α-silicon nitride (space group No. 159), Ag$_\text{Si}$ defect, substitutional on Wyckoff site 6c, surrounded by 4 nitrogen atoms at a mean 1.74 Å, atoms taken from and returned to the pure elements
functional: HSE
remark: not checked against measurements
formation energy with Fermi level in mid gap: 8.31 eV
most stable charge with Fermi level in mid gap: -2 e
formation energy with Fermi level at valence band top (charge +1): 10.68 eV
formation energy with Fermi level at valence band top (charge 0): 10.99 eV
formation energy with Fermi level at valence band top (charge -1): 12.31 eV
formation energy with Fermi level at valence band top (charge -2): 14.44 eV

cubic zinc telluride, N$_\text{i}$ defect, each chemical potential set to the energy per atom of the pure element
functional: HSE
remark: a lower state may be missing; not checked against measurements
formation energy with Fermi level in mid gap: 3.78 eV
most stable charge with Fermi level in mid gap: -1 e
formation energy with Fermi level at valence band top (charge +1): 3.56 eV
formation energy with Fermi level at valence band top (charge 0): 3.88 eV
formation energy with Fermi level at valence band top (charge -1): 4.94 eV
formation energy with Fermi level at valence band top (charge -3): 9.17 eV

alpha-antimony telluride, Zn$_\text{i}$ defect, each chemical potential set to the energy per atom of the pure element
functional: rev-vdW-DF2 with HSE06 band edges
remark: an unsure finite-size correction; a lower state may be missing; not checked against measurements
formation energy with Fermi level in mid gap: 0.62 eV
most stable charge with Fermi level in mid gap: 2 e

rutile TiO2 (space group P42/mnm), Zr on Ti's site, with the pure elements as reservoirs
functional: r2SCAN with HSE06 band edges
remark: not checked against measurements
formation energy with Fermi level in mid gap: -0.73 eV
most stable charge with Fermi level in mid gap: 0.00 e